{"formula": "BaWN₃", "sg": "C2/m", "case": "(110) face, d_slab = 14.9 Å", "xc": "r²SCAN", "electron affinity (EA) [eV]": 1.15}
{"formula": "Rb₂HOCl", "sg": "P2₁/m", "case": "(100) face, d_slab = 12.5 Å", "xc": "PBEsol+D3(BJ)", "electron affinity (EA) [eV]": 1.05}
{"formula": "HfZrS₂Se₂", "sg": "C2/m", "case": "ultrathin sheet, layer count 1", "xc": "optB88-vdW", "electron affinity (EA) [eV]": 5.36}
{"formula": "CsReCl₆", "sg": "R-3", "case": "(11-20) face, d_slab = 4.7 Å", "xc": "DFT-LDA", "electron affinity (EA) [eV]": 6.01}
{"formula": "Li₂CaI₄", "sg": "C2/m", "case": "(110) face, d_slab = 13.0 Å", "xc": "HSE12s", "electron affinity (EA) [eV]": 2.27}
{"formula": "AgBS2", "sg": "C2/c", "case": "(001) surface, 4.6 Å film", "xc": "GGA-PBEsol", "electron affinity (EA) [eV]": 3.88}
{"formula": "MgSO₄", "sg": "I4₁/amd", "case": "(110) face, d_slab = 7.0 Å", "xc": "HSE", "electron affinity (EA) [eV]": 2.19}
{"formula": "LiNbO3-type MgTiO3", "sg": "R3c", "case": "(11-20) surface, 5.1 Å film", "xc": "r2SCAN+D3(BJ)", "electron affinity (EA) [eV]": 3.23}
{"formula": "Cu₂HgSiS₃Se", "sg": "Cm", "case": "(010) face, d_slab = 15.5 Å", "xc": "r2SCAN+D3(BJ)", "electron affinity (EA) [eV]": 4.69}
{"formula": "MgSnSi₂O₆", "case": "ultrathin sheet", "xc": "HSE", "remark": "doubtful", "electron affinity (EA) [eV]": 0.69}
{"formula": "Ga₂PSb", "sg": "P3m1", "case": "(11-20) face, d_slab = 10.2 Å", "xc": "HSE", "electron affinity (EA) [eV]": 3.65}
{"formula": "ScBi₃O₆", "sg": "P2₁/c", "case": "(010) face, d_slab = 12.3 Å", "xc": "r²SCAN", "remark": "doubtful: the cell isn't fully relaxed", "electron affinity (EA) [eV]": 2.95}